aqueous [HfCl(OH)5]²⁻, octahedral, singlet
functional: B3LYP-D4/C-PCM with 12 explicit outer waters
Hf–Cl bond length (avg.): 2.658 Å
Hf–O(H) bond length (avg.): 2.094 Å
number of hydrogen bonds donated to outer-sphere water molecules: 2
number of H-bonds accepted from outer-shell waters: 9